DFT results

formula, symmetry, system, functional, remark, result
Mo3Co4Sn2, P-3m1, +1.12% shear strain between [1-100] and [0001], r²SCAN, -, density of states within about 0.2 eV of the Fermi level 0.569 states/eV per atom; spin polarisation near the Fermi level 26.67 %; largest spin moment on one atom 1.672 μB; energy relative to the unstrained cell 0.401 meV/atom; shear stress 0.794 GPa
AgBi2, P-3m1, -, GGA-PBEsol, -, density of states within about 0.2 eV of the Fermi level 0.636 states/eV per atom; mean Fermi velocity 8.045 10⁵ m/s
ZrNiGe2, P4/nmm, -, LDA, doubtful, density of states within about 0.2 eV of the Fermi level 0.611 states/eV per atom
YCu3Al2, Cmmm, -, GGA-PBEsol, -, density of states within about 0.2 eV of the Fermi level 0.392 states/eV per atom
BaFeRhO6, P312, external pressure of 3 GPa, BLYP, doubtful, calculated band gap 0.00 eV
SnGeSi4N8, Pm, +1% [100] uniaxial strain, optB88-vdW, -, electron effective mass 0.43 m_e
Sc2In2P3F3, C2, -, r²SCAN, -, formation energy -1.89 eV/atom
IrAl2BiO8, Cmmm, -, SevenNet-l3i5 (machine-learned potential), -, lowest optical phonon at the zone centre (negative if imaginary) 94.97 cm⁻¹
CdInSbTe, R3m, -, HSE, -, calculated band gap 0.76 eV
Co7Ni5, Pmm2, -, GGA-PBEsol, -, lattice constant a 2.445 Å; lattice constant b 7.357 Å; lattice constant c 6.938 Å; density 9.394 g/cm³; mean distance to the nearest neighbour 2.439 Å; shortest distance from Ni to its first shell of neighbours 2.441 Å
Ni2AgPt4, Imm2, -, GGA-PBEsol, -, volume 14.1 Å³/atom
Co2CuAl, P4/mmm, -, GGA-PBEsol, -, calculated band gap 0.00 eV